monoclinic hafnium(IV) oxide, defect pair of an O monovacancy and an In-for-Hf substitution, O site in a shell of 3 Hf, mean radius 2.08 Å, charge states 0 and -1 with net moments of 1 μB and 0 μB respectively
functional: r²SCAN
remark: one charge is never the lowest (negative U); such energies were too low in their lab check
vertical emission energy for radiative capture of an electron by the defect in charge state 0: 0.64 eV
vertical electron photoionization energy of the defect in charge state -1: 3.42 eV

β-trisilicon tetranitride, As-for-Si substitution, spin-polarized, total moment 0 μB at charge state +1 and 1 μB at charge state 0
functional: r²SCAN
remark: one charge is never the lowest (negative U); such energies were too low in their lab check
vertical emission energy for radiative capture of an electron by the defect in charge state +1: 0.73 eV
vertical electron photoionization energy of the defect in charge state 0: 3.62 eV
vertical emission energy for radiative hole capture at charge state 0: 1.37 eV
vertical photoionisation energy for hole release from charge state +1: 4.26 eV

elemental silicon, defect pair of an In substitutional and a B substitutional, spin-polarized, total moment 1 μB at charge state -1 and 0 μB at charge state -2
functional: HSE06
remark: the pair isn't bound at some charges; such energies were too low in their lab check
vertical emission energy for radiative capture of an electron by the defect in charge state -1: 0.35 eV
vertical electron photoionization energy of the defect in charge state -2: 0.66 eV
vertical emission energy for radiative hole capture at charge state -2: 0.48 eV
vertical photoionisation energy for hole release from charge state -1: 0.79 eV